TaPd$_6$In (P4/mmm)
functional: r2SCAN
calculated VBM–CBM gap: 0.00 eV

CuCrO4 (Cmcm)
functional: r2SCANh
calculated VBM–CBM gap: 2.18 eV